Calculated properties

compound	system	method	remark	total spin magnetization in charge state +3 [μB]
C on Si's site with added F near the interface of nitrided SiO2 on the polar faces of 4H-SiC	0.7 Å into the 4H-SiC from interface 1, the Si face, (0001), of 4H-SiC against nitrided SiO2	HSE06	one site in one model	0.00